Calculated properties

rev-vdW-DF2 predicts that the surface reaction CF₂C(O)CC(CF₂)O* → CF₂C(O)CC(CF)O* + F* over η2-CuAl(001) (Al/Cu termination, b < c < a setting) (remark: the saddle has no imaginary mode on a rigid slab) has a C-F distance in the transition state (breaking bond) of 1.53 Å, a net Bader charge on the adsorbate in the transition state of -3.07 e and a zero-point correction to the forward barrier of -0.01 eV.